Simulation summary

[VASP (PBE)] NV defect in the −1 charge state in zinc-blende SiC with one carbon atom each in the side and back positions at a strain of (+2%, +2%, 0%): ZFS parameter D = 1887 MHz, non-axial zero-field splitting parameter E = 815 MHz, contact hyperfine parameter a for ¹³C on site C1 = 55.1 MHz